Compound & Space group & Functional & Average volume per atom [Å³ per atom] \\
\hline
LiCaGa3 & R-3m & DFT-r2SCAN & 19 \\
RbIn4Br5 & R-3m, rhombohedral & r²SCAN+rVV10 & 36 \\
Na3PO4 & Pnma & DFT-r2SCAN & 12 \\
NiZrTe5 & Cmcm, orthorhombic & r²SCAN+rVV10 & 27 \\